| Compound | Symmetry | Case | Functional | Remark | Result |
|---|---|---|---|---|---|
| the aqueous cleavage of the Si-O bond of Si(OH)3-OSO2OH (a cluster model of SiO2 in sulfuric acid) by water (helped by H3PO4) | - | 3 further explicit waters, etchant at 1 mol/L, associative path | r2SCAN-D4/SMD//B3LYP-D4 | this method missed its lab check | G$_{rel}$ of the reactant complex (RC) at 25 °C, with the infinitely separated reactants set to zero -38.7 kJ mol⁻¹; Gibbs free energy of the first transition state (Si-O bond formation) relative to the separated reactants at 25 °C 3.5 kJ mol⁻¹; Gibbs free energy of the intermediate (adduct) relative to the separated reactants at 25 °C -15.0 kJ mol⁻¹; Gibbs energy of the Si–O cleavage/H-transfer transition state TS2 at 25 °C relative to the reactants at infinite separation -15.2 kJ mol⁻¹; free energy of the product complex with respect to the isolated reactants at 25 °C -43.3 kJ mol⁻¹ |
| gaseous TaCl4(NEtMe)⁺ | - | doublet, cation of: tetrachloro(ethylmethylamido)tantalum | ωB97X-D3(BJ) | the ion is at best metastable | Ta partial atomic charge (Hirshfeld) 0.66 e; least positive Hirshfeld charge at a single Cl center -0.07 e; most positive Cl net atomic charge by Hirshfeld partitioning 0.00 e; Hirshfeld partial charge on the ethylmethylamino group 0.48 e; Hirshfeld atomic spin population of tantalum -0.01; minimum Hirshfeld spin population on any Cl atom 0.00 |
| amorphous InGaZnO4 (cooled at 3 K/ps) | - | O atom (of a hydroxyl; neighbours Ga at 1.84 Å (which has 4 O), Ga at 1.99 Å (3 O); H at 1.017 Å; 1.02 Å from the defect) at interstitial H (charge -1; as a hydroxyl; nearest metals Ga at 2.4 Å, Ga at 2.4 Å, Zn at 2.5 Å, In at 3.1 Å and In at 3.2 Å) | r²SCAN | not checked against measurements; a learned potential made the glass; metals trap two of the electrons, and in HSE06 such forms are almost never as stable as charge +1; includes a lasting rearrangement of the glass; without the cell's charged background, about 0.2 eV higher per unit of positive charge; with the core hole its sign may differ | initial-state ΔBE(O 1s) vs. the O mean in the defect-free film 0.58 eV; O 1s binding energy shift in the initial-state approximation, relative to the same atom without the defect 0.32 eV |
| O atom adsorbed on Ru(0001) at an O precoverage of 5.0 nm⁻² | - | cell cross-section 1.59 nm^2 | RPBE//rev-vdW-DF2 | the same calculation in rev-vdW-DF2 missed its lab check on clean surfaces | ΔE$_{form}$ (ref. H$_2$O(g) and H$_2$(g)) 0.40 eV |
| Cu(111) (clean surface) | - | (diethylamino)trimethylsilane adsorbed, simulation cell cross-section 0.88 nm² | optB88-vdW//r2SCAN+rVV10 | not checked against measurements | molecular ΔE$_{ads}$ (negative for binding) -0.87 eV |
| amorphous Ga-Zn oxide (Ga:Zn = 2:1) | - | O atom (bonded to 2 Ga and 1 Zn at 1.83 to 1.94 Å), defect-free, quenched sample 2 | HSE06 on r2SCAN geometries | such values missed their lab check; a learned potential made the glass | NQCC C_Q for ¹⁷O 3.05 MHz |
| rutile TiO$_2$ with 1 Ti replaced by Al and 1 interstitial hydrogen in a supercell of 8 formula units | - | lowest-energy configuration found, (110) film under -2% biaxial strain, space group P1, ideal rutile axes with a ≤ b | PBEsol on r2SCAN+rVV10 geometries | this method missed its lab check | optical relative permittivity parallel to a 6.26; electronic dielectric constant ε$_∞$ along b 6.37; ε$_∞$ along c 7.29 |
| amorphous SiO2 with 4.1 OH per nm² | - | O atom (in Cl2HOSi; bonded to H and Si; donating an H bond to O) of the adsorbed product of the step O-SiCl3* + H2O → O-SiCl2(OH)* + HCl (earlier: SiCl4 binds at O-H and loses Cl as HCl), coverage 0.69 per nm² | r2SCAN on r2SCAN+rVV10 geometries | one small patch, and a learned potential made the glass; the surface is metastable, as it has a lower form; the product may have lower forms | ground-state Bader charge of O -1.50 e; final-state partial charge on O from Bader analysis, including the charge of the core hole -0.88 e; ΔN$_{Bader}$ of the adsorbate (core-hole state minus ground state, overestimates charge transfer) 0.13 |
| corundum (Al$_2$O$_3$) | - | Rh dopant on an Al site, N$_{defect}$ = 1E+20 cm-3, zero defect charge | HSE06 (partly with r2SCAN force constants) + T-matrix and Boltzmann transport | the same calculation in r2SCAN missed its lab check | in-plane (⊥ c) lattice thermal conductivity at 300 K 30.0 W/m·K; κ$_{ph}$(300 K) along c 31.0 W/m·K |
| tetragonal (P42/nmc) ZrO2 with Zn on 3.12% of the cation sites and compensating vacancies on 1.56% of the O sites | - | stress-free, one quasi-random Zr31ZnO63 cell | r2SCAN+rVV10 | - | effective coordination number of zinc 3.7; mean bond distance of Zn to its bonded neighbours 1.976 Å; effective coordination number of zirconium 6.6; mean bond distance of Zr to its bonded neighbours 2.153 Å; effective coordination number of oxygen 3.3; mean bond distance of O to its bonded neighbours 2.149 Å |
| clean NiAl(110) surface after uptake of 8.7 Br atoms/nm² | - | reaction HBr(g) → Br(surface) + 1/2 H2(g), 0.92 nm^2 surface supercell | RPBE//r2SCAN+rVV10 | r2SCAN+rVV10 missed its lab check | mean ΔE$_{rxn}$ from zero up to this coverage -0.66 eV |
| aqueous reaction with reactants Si(NH$_2$)(OSiH$_3$)$_3$ and H$_2$O and products Si(OH)(NH$_2$)(OSiH$_3$)$_2$ and SiH$_3$(OH) | - | undissociated species, c = 1 mol/L, pure H2O as implicit solvent only | DLPNO-CCSD(T)/CBS//B3LYP-D4 plus ωB97M-V/SMD solvation | checked against only a few measurements | change in Gibbs energy on reaction at 25 °C 6.8 kJ mol⁻¹ |
| gas-phase dissociative ionization e⁻ + InMe(nPr) → In(nPr)⁺ + CH3 + 2 e⁻ | - | - | ωB97M-V//ωB97X-D3(BJ) | not checked against measurements | thermochemical threshold at 0 K 8.07 eV |
| orthorhombic Mg$_2$Cu | Fddd | a shortest, b intermediate, c longest | r²SCAN | not checked against measurements | λ 0.191; transport e-ph coupling strength in the a direction, λ$_{tr}$,a 0.185; transport electron-phonon coupling constant λ$_{tr}$ along b 0.189; λ$_{tr}$ along the c axis 0.181; logarithmic mean phonon energy, ω$_{log}$ 18.3 meV |
| TiO$_2$ in the rutile structure with Ti partially replaced by Mg and W (1 and 1, respectively, in 8 formula units) | - | lowest-energy configuration found, zero stress, space group P1 | r2SCAN+rVV10 | not checked against measurements | largest deviation of O from its ideal lattice site 0.13 Å |
| Cl-doped 2H-MoSe$_2$ (P63/mmc) with 2.08% of Se sites substituted (6.7×10²⁰ cm⁻³) | - | layered crystal in bulk form, neutral dopant superlattice, r2SCAN+rVV10 cell parameters of the undoped host, SOC excluded | LAK on r2SCAN+rVV10 geometries | not checked against measurements | dopant-induced shift of the lowest CBM sublevel -0.105 eV; spectral weight of the lowest CBM-derived level 45 %; change in energy on doping of the second-lowest level arising from the conduction band edge splitting 0.007 eV; spectral weight carried by the second-lowest level arising from the conduction-band-edge splitting 47 % |
| β-Si$_3$N$_4$(0001) covered with NH$_2$ (6.0 nm⁻²) and NH (6.0 nm⁻²) | - | band of the antisymmetric Mo-F stretch of F bonded to Mo (mixed with the torsion of NH2 bonded to Si; the lower in wavenumber of 2 such; one mode per cell) at the reacting site after the step N-MoF5* + NH3 → N-MoF4(NH2)* + HF (earlier: MoF6 binds at N-H and loses F as HF; one surface proton had also moved), supercell cross-section 1.5 nm² | GGA-PBEsol | not checked against measurements; the product may have lower forms; less sure, as it couples to atoms that were held; rough, from few k-points | in-plane IR intensity per cell (x + y) 390 km/mol |
| adsorbate-free Pt(111) | - | one impact of a neutral 6.8 eV Xe atom, snapshot at maximum force on the projectile, 30° off normal, 0 K slab, initial line of flight 0.85 and 1.93 Å from two outermost-layer Pt atoms | r²SCAN | not checked against measurements; one trajectory, not a mean | potential energy change ΔE$_{pot}$ from the resting slab and far-off projectile 3.88 eV |
| amorphous GaZnO_x (Ga/Zn = 1/2) | - | Zn atom (bonded to 4 O; 3.67 Å from the defect) at an O vacancy holding one H (charge +1; as H on metal; the missing O was bonded to 2 Ga and 1 Zn; nearest metals Ga at 1.7 Å, Zn at 2.9 Å, Ga at 3.0 Å, Zn at 3.4 Å and Zn at 3.4 Å) | r²SCAN | such values missed their lab check; a learned potential made the glass | zinc-67 quadrupolar coupling C_Q 17.6 MHz; electric field gradient asymmetry parameter 0.64 |
| elementary step *Si$_3$H$_8$ + *F → *SiH$_3$SiH$_2$SiH$_2$ + *HF on the Si-terminated (011) surface of IrSi (b < a < c setting) | - | - | harmonic transition-state theory on RPBE//rev-vdW-DF2 | - | log10 of the site-normalized forward rate constant in s⁻¹ at unit coverages, 200 °C -4.1; log10 of the site-normalized forward rate constant in s⁻¹ at unit coverages, 300 °C -1.2; log10 of the site-normalized forward rate constant in s⁻¹ at unit coverages, 400 °C 0.8 |
| dissociative (e,2e) reaction of gas-phase GeO yielding Ge⁺ and atomic O | - | - | ωB97M-V//ωB97X-D3(BJ) | not checked against measurements | thermochemical threshold at 0 K 14.28 eV |
| interstitial H in amorphous In-Ga oxide (In:Ga = 2:1) | - | 180-atom sample no. 1, Fermi level at the conduction band minimum, against ½H2 | DD-PBE0 | a learned potential made the glass; the activation energy is too high, to judge by measurements | combined formation (lowest) and long-range migration energy, E$_f$ + E$_b$, in the +1 charge state 0.33 eV |
| the gas-phase abstraction Ta((CH3)3CN)(N(CH3)2)3 + H → Ta(CH3C(CH2)(CH3)N)(N(CH3)2)3 + H2 | - | - | transition-state theory with Eckart tunneling on ωB97M-V//ωB97X-D3(BJ) | not checked against measurements | log10 k$_{HPL}$ at 100 °C (k in cm³/molecule/s) -15.8; log10 k$_{HPL}$ at 200 °C (k in cm³/molecule/s) -14.6; log10 k$_{HPL}$ at 300 °C (k in cm³/molecule/s) -13.8; log10 k$_{HPL}$ at 400 °C (k in cm³/molecule/s) -13.2 |
| interstitial H inside the layer of free-standing monolayer InSe | - | - | dielectric-dependent range-separated hybrid r2SCAN | such values missed their lab check | (+1/-1) transition level above the valence band 2.02 eV; (+1/-1) transition level below the conduction band 1.16 eV; ε(+1/-1) vs. vacuum -4.93 eV |
| gaseous titanium tetrachloride (TiCl4) | - | Cl atom (bonded to Ti; one of 4 alike), isolated, in vacuum | r2SCAN on r2SCAN+rVV10 geometries | - | ground-state Bader charge of Cl -0.50 e; final-state partial charge on Cl from Bader analysis, including the charge of the core hole 0.14 e |
| freestanding MoS$_2$ monolayer with adsorbed CO$_2$ | - | adsorbed as the whole molecule, 0.72 per square nanometre | r2SCAN+rVV10 | - | adsorption-induced deformation energy of the surface 0.00 eV; E$_{def}$(adsorbate) 0.00 eV; interaction energy between the deformed adsorbate and the deformed surface -0.18 eV; nonlocal vdW term of the adsorption energy -0.12 eV; adsorption-induced change in zero-point energy 0.01 eV; harmonic wavenumber of the highest-frequency adsorbate mode 2404 cm-1 |
| the reaction NbCp(CO)4(g) + 2 SiH4(g) → NbSi2(s) + 5/2 C2H2(g) + 4 CO(g) + 4 H2(g) | - | - | RPBE//rev-vdW-DF2 | this method missed its lab check, putting depositions too far uphill | electronic energy change of the reaction, ΔE 6.70 eV; reaction free energy at 200 °C with each gas at 1 bar 1.21 eV; reaction free energy at 300 °C with each gas at 1 bar 0.18 eV; reaction free energy at 400 °C with each gas at 1 bar -0.85 eV |
| gaseous ZrS2⁻ | - | doublet, anion of: zirconium disulfide | ωB97X-D3(BJ) | - | zirconium–sulfur distance (centre to ligand) 2.250 Å; angle S-Zr-S 120 ° |
| reaction [NbOF$_3$(OH)(H$_2$O)]⁻(aq) ⇌ [NbOF$_3$(OH)$_2$]²⁻(aq) + H⁺(aq) | - | - | ωB97M-V/SMD//B3LYP-D4 with no outer waters and a literature proton hydration energy | this method missed its lab check; the method's mean absolute error on like measurements is 4.1 log units | pKa (25 °C) 10.5; ΔG°_rxn(25 °C) 60.1 kJ mol⁻¹ |
| bare TiN(100) | - | reaction imidazole → C3H3N2* + H* (by C-H scission, on the surface's metal atoms), 1.16 nm² cell, gas at 10 Pa | transition-state theory on r2SCAN+rVV10 | this method missed its lab check on sticking probabilities; its electronic state is in doubt | Arrhenius activation energy of the reaction from the adsorbed state at 250 °C 0.89 eV; log10(ν / s⁻¹) of the reaction out of the adsorbed state at 250 °C 12.5; decadic logarithm of the rate coefficient in s⁻¹ for reaction out of the adsorbed state at 250 °C 4.0; log10 of the rate constant of the reverse reaction in s⁻¹ at 250 °C 4.9; lg of the reactive collision probability at the surface at 250 °C -2.9 |
| gas-phase ion-pair formation e⁻ + SnCl2(NEt2) → SnCl(NEt2)⁺ + Cl⁻ + e⁻ | - | - | B2GP-PLYP-D3(BJ)//ωB97X-D3(BJ) | not checked against measurements | thermochemical threshold at 0 K 6.30 eV |
| Al(CH$_3$CH(CH$_2$)CH$_3$)F fragment adsorbed on the aluminum-terminated (110) surface of Al$_3$Ta | - | - | r2SCAN+rVV10//rev-vdW-DF2 | the same calculation in rev-vdW-DF2 missed its lab check | energy of formation from Al(s), CH$_4$(g), HF(g) and H$_2$(g) 0.20 eV |